Computed values

Compound; Space group; Case; Functional; Remark; Result
PbSrAsI; #25; -; PBE+D3; without LO-TO splitting; highest optical phonon frequency at Γ 178 cm⁻¹
CsK; Pm-3m; -1% biaxial strain in the (001) plane; DFT-PBEsol; -; "average DOS within approximately ±0.2 eV of the Fermi level 0.975 states/eV per atom; average Fermi velocity 4.319 10⁵ m/s; strain energy -0.197 meV/atom; average of the two in-plane principal stresses (tension taken as positive) 0.013 GPa"
IrTiO4; #65; -; PW91; -; bulk elastic modulus 245 GPa
Fe8Co7Pd; P4/mmm; -; EAM (force field); -; bulk elastic modulus 184 GPa